Calculated properties

- tetragonal zinc bromide in I41/acd, No. 142, magnesium atom occupying a zinc lattice site, at the defect's most favorable μ limit: r²SCAN+rVV10 with HSE06 band edges (remark: further charges may be stable) formation energy at the VBM for charge state 0 0.32 eV